## triclinic VTiCrSe₄ (space group P1), neutral vanadium on the Ti site, 35-atom cell, from the pure elements
r²SCAN+rVV10 results
remark: doubtful: it includes the strain energy of another functional's geometry
formation enthalpy: 0.71 eV

## AcIrCoO6 (space group P312), neutral F interstitial, 27-atom cell, from the pure elements
r2SCAN meta-GGA results
remark: doubtful: it includes the strain energy of another functional's geometry
formation enthalpy: -0.97 eV

## tetragonal SnCuAg₂S₄ (space group I4̄), neutral O interstitial defect, 32-atom cell, from the pure elements
HSE06 hybrid DFT results
remark: doubtful: it includes the strain energy of another functional's geometry
formation enthalpy: -0.26 eV

## orthorhombic Zn₁₃Au₃ (space group Amm2), neutral vacancy on the Zn sublattice (site 1 of 7), 32-atom cell, Zn-rich
PET-MAD-S 1.6 (machine-learned potential) results
formation enthalpy: 0.33 eV

## monoclinic La₄Mg₃ (space group P2/m), neutral La on the Mg site, 28-atom cell, Mg-rich
PET-OMAD-S (machine-learned potential) results
formation enthalpy: 0.36 eV

## cubic Fe₄MnTi (space group F4̄3m), neutral vacancy on the Fe sublattice, 24-atom cell, from the pure elements
DFT (PBEsol) results
remark: doubtful
formation enthalpy: 2.35 eV

## rhombohedral ZnRhSr₂ (space group R3m), neutral vacancy on the Zn sublattice, 28-atom cell, from the pure elements
DFT (PBEsol) results
formation enthalpy: 1.41 eV

## monoclinic Ge₅Si (space group P2/m), neutral vacancy on the Ge sublattice (site 1 of 5), 72-atom cell, Si-rich
HSE06 hybrid DFT results
remark: doubtful: it includes the strain energy of another functional's geometry
formation enthalpy: 3.46 eV